1. ScCuSi in P-62m, #189: r²SCAN with the coupling to phonons r2SCAN electronic specific heat coefficient γ, including any spin-orbit correction 1.30 mJ/(mol K²)
2. NbGeSb in P4/nmm, #129: Eliashberg theory (on r²SCAN's linear response, with PBEsol's spin-orbit correction) r2SCAN electronic specific heat coefficient γ, including any spin-orbit correction 1.58 mJ/(mol K²), Tc (anisotropic Eliashberg, r2SCAN, any SOC correction included) 0.0 K, electron-phonon coupling constant λ 0.13, superconducting transition temperature from isotropic Eliashberg theory 0.0 K, λ⟨ω²⟩ (r2SCAN, with any SOC correction) 62 meV², r2SCAN logarithmically averaged phonon energy ħω_log, with the spin-orbit coupling correction if any 18.7 meV
3. TiW3 in Immm: Eliashberg theory (on r²SCAN's linear response, with PBEsol's spin-orbit correction) r2SCAN electronic specific heat coefficient γ, including any spin-orbit correction 10.13 mJ/(mol K²), Tc (anisotropic Eliashberg, r2SCAN, any SOC correction included) 0.3 K, EPC constant λ (r2SCAN, SOC-corrected where applicable) 0.38, r2SCAN-based isotropic Migdal–Eliashberg critical temperature corrected for spin-orbit interaction where applicable 0.2 K, clean-limit λL (r2SCAN, SOC-corrected where applicable) 44 nm, coherence length ξ of the defect-free superconductor from r2SCAN, with any correction for spin-orbit interaction 2272 nm
4. BaYZn2Ge2 in P-3m1, #164, spin-orbit: if heavy: r²SCAN with the coupling to phonons r2SCAN electronic specific heat coefficient γ, including any spin-orbit correction 14.33 mJ/(mol K²)